Within r2SCAN+rVV10, tetragonal GaInS₄Zn [I4̄] is found to have a formation energy of -0.85 eV per atom.

triclinic AsBO₆Si [P1] was studied in r2SCAN+rVV10, where its bulk modulus equals 72 GPa.

orthorhombic Cr₄Ga₃N₃V₂ [Cmcm] was studied in r²SCAN, where its volume equals 11.8 Å³ per atom.

Within r²SCAN, triclinic molybdenum monoxide [P1̄] (NSP calculation) is found to have a density of 7.75 g/cm³, a cohesive energy of 5.72 eV/atom and a states at Fermi level of 0.297 per eV per atom.

Within r2SCAN+U, orthorhombic potassium copper trichloride [Cmcm] is found to have a magnetic moment of 0.00 μB per atom.

the (101̄2) trigonal CaF₆FeLi surface [P3̄1c] was studied in r²SCAN, where its ionization energy equals 7.57 eV.

Within r²SCAN, monoclinic tantalum dinitride [C2/m] is found to have a density of 9.60 g/cm³, an energy above competing phases of 176 meV/atom and a cohesive energy of 6.80 eV/atom.

Within PBEsol, tetragonal B₂CrMo₂ [P4/mbm] is found to have a density of 8.52 g/cm³ and a states at Fermi level of 0.62 per eV per atom.

Within r2SCAN+rVV10, hexagonal Al₂Te₅Ti [P6₃/mmc] is found to have a volume of 27.3 Å³ per atom.

Within r²SCAN, monoclinic GaO₄Ru [P2/c] is found to have a formation energy of -1.45 eV per atom.

rhombohedral Ca₂CdMg₃NiS₇ [R3m] was studied in r²SCAN, where its density equals 3.43 g/cm³.

triclinic CO₇Ta₂ [P1̄] was studied in r2SCAN+rVV10, where its calculated band gap equals 3.57 eV.